Computed values

With hybrid DFT (HSE06), we obtain for the (Fe_Ga + Li_Ga) complex in gallium(III) nitride (GaN) (charge -2, spin 5/2, about Cs symmetry, nucleus: Fe with 4 N at 1.88 to 2.02 Å, part of the defect and with the most spin) a net spin on the atom (in its Voronoi cell) of 4.107 electrons, a net s spin on the atom (in its PAW sphere) of 0.020 electrons, a net p spin on the atom (in its PAW sphere) of 0.088 electrons and a net d spin on the atom (in its PAW sphere) of 3.909 electrons.
Calculations on the (C_O + K_i) complex in alpha-quartz silicon dioxide [P3221] (charge +1, spin 1, about C1 symmetry, nucleus: Si with 3 O at 1.59 to 1.63 Å and 1 C at 1.82 Å, 1.82 Å from the atom with the most spin) with r2SCAN on HSE06 geometries yield a net spin on the atom (in its Voronoi cell) of 0.026 electrons.
With r2SCAN on HSE06 geometries, we obtain for the (N_P + H_i) complex in indium(III) phosphide (InP) (charge 0, spin 1/2, about C3v symmetry, nucleus: P with 4 In at 2.55 Å, 2.55 Å from the atom with the most spin, mean of 3 alike) a net spin on the atom (in its Voronoi cell) of 0.064 electrons.
With r2SCAN on HSE06 geometries, we obtain for the (Zr_Hf + N_i) complex in baddeleyite-type hafnia (charge 0, spin 1/2, about C1 symmetry, nucleus: Hf with 7 O at 2.07 to 2.29 Å and 1 N at 2.21 Å, 2.21 Å from the atom with the most spin) (remark: this charge is never the stable one) a net spin on the atom (in its Voronoi cell) of -0.009 electrons.
Calculations on a Tc_Zr center in m-zirconium dioxide (charge +2, spin 1/2, about C1 symmetry, nucleus: Tc with 7 O at 1.81 to 2.34 Å, part of the defect and with the most spin) with DD-PBE0 on HSE06 geometries yield a net spin on the atom (in its Voronoi cell) of 0.790 electrons.
With r2SCAN on HSE06 geometries, we obtain for an Os_Al center in corundum (aluminum oxide) (charge +3, spin 1, about C1 symmetry, nucleus: O with 1 Os at 1.83 Å and 3 Al at 1.93 to 2.17 Å, 1.83 Å from the atom with the most spin) a net spin on the atom (in its Voronoi cell) of 0.106 electrons.
With PBEsol on HSE06 geometries, we obtain for Ag on Si's site in zinc-blende SiGe [F-43m] (an ordered alloy, charge -1, spin 1, about C3v symmetry, nucleus: Ge with 4 Si at 2.39 to 2.40 Å, 6.12 Å from the atom with the most spin, mean of 3 alike) (remark: the ground state is unsure) a net spin on the atom (in its Voronoi cell) of 0.020 electrons.
With DD-PBE0 on HSE06 geometries, we obtain for the (Zn_Si + Ni_i) complex in silicon (Si) (charge -1, spin 1/2, about Cs symmetry, nucleus: Si with 4 Si at 2.33 to 2.45 Å and 1 Ni at 2.34 Å, 2.34 Å from the atom with the most spin, mean of 2 alike) a net spin on the atom (in its Voronoi cell) of 0.004 electrons.
With hybrid DFT (HSE06), we obtain for S on O's site in HfZrO4 [Pc] (polar orthorhombic phase, Hf and Zr in alternate (001) planes, charge -1, spin 1/2, on the O site with 1 Hf and 2 Zr at a mean 2.11 Å, about C1 symmetry, nucleus: Hf with 7 O at 2.03 to 2.27 Å, 3.42 Å from the atom with the most spin) a net spin on the atom (in its Voronoi cell) of 0.009 electrons and a net d spin on the atom (in its PAW sphere) of 0.009 electrons.
Calculations on a Bi_In center in bixbyite indium(III) oxide (charge +1, spin 1/2, on the In site with 6 O at a mean 2.19 Å, about C2 symmetry, nucleus: In with 6 O at 2.12 to 2.26 Å, 3.42 Å from the atom with the most spin, mean of 2 alike) with r2SCAN on HSE06 geometries yield a net spin on the atom (in its Voronoi cell) of 0.000 electrons.
With r2SCAN on HSE06 geometries, we obtain for the (Ge_La + N_O) complex in hexagonal lanthana (charge +1, spin 1/2, on the O site with 4 La at a mean 2.39 Å, about C1 symmetry, nucleus: La with 7 O at 2.34 to 2.88 Å and 1 N at 3.04 Å, 3.04 Å from the atom with the most spin) (remark: this charge is never the stable one) a net spin on the atom (in its Voronoi cell) of -0.004 electrons.
With r2SCAN on HSE06 geometries, we obtain for an Ag_Si center in 3C-silicon carbide (3C polytype, charge +1, spin 1, about C3v symmetry, nucleus: Ag with 4 C at 2.13 to 2.14 Å, part of the defect, 2.13 Å from the atom with the most spin) a net spin on the atom (in its Voronoi cell) of 0.281 electrons.
With hybrid DFT (HSE06), we obtain for N on O's site next to N on O's site in rutile SnO2 [P42/mnm] (charge +2, spin 1, about C1 symmetry, nucleus: Sn with 5 O at 2.00 to 2.06 Å and 1 N at 2.26 Å, 3.17 Å from the atom with the most spin) a net spin on the atom (in its Voronoi cell) of 0.028 electrons, a net s spin on the atom (in its PAW sphere) of 0.013 electrons, a net p spin on the atom (in its PAW sphere) of 0.014 electrons, a net d spin on the atom (in its PAW sphere) of 0.012 electrons and a net f spin on the atom (in its PAW sphere) of 0.003 electrons.
Calculations on the (N_P + Si_Ga) complex in gallium(III) phosphide (GaP) (charge 0, spin 1/2, about Cs symmetry, nucleus: Ga with 4 P at 2.36 to 2.38 Å, 7.37 Å from the atom with the most spin, mean of 2 alike) with hybrid DFT (HSE06) (remark: probably depends on the cell's size) yield a net spin on the atom (in its Voronoi cell) of 0.016 electrons, a net s spin on the atom (in its PAW sphere) of 0.007 electrons, a net p spin on the atom (in its PAW sphere) of 0.005 electrons and a net d spin on the atom (in its PAW sphere) of 0.001 electrons.
With hybrid DFT (HSE06), we obtain for a Bi_Y center in cubic yttria (charge -1, spin 1/2, on the Y site with 6 O at a mean 2.28 Å, about C3 symmetry, nucleus: Y with 6 O at 2.24 to 2.34 Å, 3.74 Å from the atom with the most spin, mean of 3 alike) (remark: this charge is never the stable one) a net spin on the atom (in its Voronoi cell) of 0.028 electrons, a net p spin on the atom (in its PAW sphere) of 0.003 electrons, a net d spin on the atom (in its PAW sphere) of 0.009 electrons and a net f spin on the atom (in its PAW sphere) of 0.002 electrons.
With PBEsol on HSE06 geometries, we obtain for Se on N's site in wurtzite AlN [P63mc] (charge 0, spin 1/2, about Cs symmetry, nucleus: Al with 3 N at 1.88 to 1.89 Å, 1 Se at 2.36 Å and 2 Al at 2.62 to 2.64 Å, with the most spin) a net spin on the atom (in its Voronoi cell) of 0.235 electrons.
With hybrid DFT (HSE06), we obtain for Ni on Hf's site in HfSiO4 [I41/amd] (charge -1, spin 3/2, about Cs symmetry, nucleus: Ni with 6 O at 1.99 to 2.13 Å, part of the defect and with the most spin) a net spin on the atom (in its Voronoi cell) of 2.187 electrons, a net s spin on the atom (in its PAW sphere) of 0.001 electrons, a net p spin on the atom (in its PAW sphere) of -0.004 electrons and a net d spin on the atom (in its PAW sphere) of 2.168 electrons.
With r2SCAN on HSE06 geometries, we obtain for the (B_C + Si_C) complex in diamond (carbon) (charge 0, spin 1/2, about C3v symmetry, nucleus: C with 3 C at 1.52 to 1.53 Å and 1 Si at 1.73 Å, 2.9 Å from the atom with the most spin, mean of 3 alike) a net spin on the atom (in its Voronoi cell) of 0.022 electrons.
With PBEsol on HSE06 geometries, we obtain for the (F_O + N_O) complex in zircon (ZrSiO4) (charge +1, spin 1/2, about Cs symmetry, nucleus: F with 1 Si at 1.66 Å and 2 Zr at 2.34 to 2.61 Å, part of the defect, 2.61 Å from the atom with the most spin) a net spin on the atom (in its Voronoi cell) of -0.001 electrons.
With hybrid DFT (HSE06), we obtain for a Rh_Mg center in magnesia (MgO) (charge -1, spin 1, about Oh symmetry, nucleus: Rh with 6 O at 2.28 Å, part of the defect and with the most spin) a net spin on the atom (in its Voronoi cell) of 1.644 electrons, a net s spin on the atom (in its PAW sphere) of 0.001 electrons, a net p spin on the atom (in its PAW sphere) of -0.002 electrons and a net d spin on the atom (in its PAW sphere) of 1.630 electrons.
Calculations on Ru on Ti's site in rutile TiO2 [P42/mnm] (charge +3, spin 1/2, about Cs symmetry, nucleus: Ti with 6 O at 1.88 to 2.14 Å, 3.68 Å from the atom with the most spin, mean of 4 alike) with hybrid DFT (HSE06) yield a net spin on the atom (in its Voronoi cell) of 0.003 electrons, a net p spin on the atom (in its PAW sphere) of 0.001 electrons and a net d spin on the atom (in its PAW sphere) of 0.002 electrons.